Simulation summary

According to PBEsol, Mg4SiGe (space group P4/mmm) has a calculated highest occupied to lowest unoccupied eigenvalue gap of 0.134 eV.